Computed values

formula & symmetry & functional & calculated density [g cm⁻³] & decomposition energy (negative if stable) [meV atom⁻¹] \\
\hline
CrVO$_3$ & #148 & r2SCAN+U & 5.05 & 0 \\